DFT results

Co2NiPd (Pmm2)
functional: EAM (force field)
energy of mixing from CoNi and CoPd in the P-6m2 structure: 19.86 meV/atom